First-principles data

Within GGA-PBE, Y2Co3Si5 [C2/c, No. 15] is found to have a magnetization M of 0.03 Bohr magnetons per atom.
WMo [Cmmm, No. 65] was studied in GGA-PBEsol, where its density of electronic states g(E) within roughly 0.2 eV on either side of the Fermi level equals 0.545 states/eV per atom and its average Fermi velocity equals 7.664 10⁵ m/s.
Within PET-OMat-S (machine-learned potential), Ba3SnTi2O9 [P4/mmm] (-1.6% uniaxial strain along [001]) is found to have a volume per atom of 13.6 Å³/atom.
Within GGA-PBE, BiVS4 [P-6m2, No. 187] is found to have a magnetization M of 0.12 Bohr magnetons per atom.
Within GGA-PBE, In4PAs3 [I-42m, No. 121] is found to have a volume per atom of 28.8 Å³/atom.
Within r²SCAN+D3(BJ), In2Ga2Se3Te [P3m1, No. 156] (-1.6% equibiaxial strain in (0001)) is found to have a length of lattice vector a of 3.904 Å, a lattice parameter c of 16.91 Å, a ρ_calc of 5.460 g cm⁻³, a mean NN distance of 2.586 Å, a minimum distance from Se to its nearest neighbors of 2.509 Å and a longest Se bond length in the first coordination shell of 2.617 Å.
Within r²SCAN+rVV10, CdSiSeTe2 [R3m, No. 160] (remark: doubtful: it includes the strain energy of another functional's geometry) is found to have a formation energy from the elements of -0.10 eV/atom.
Within PBE+U, Ba2Sr2Ni3F14 [P-62m] is found to have a formation energy from the elements of -3.40 eV/atom.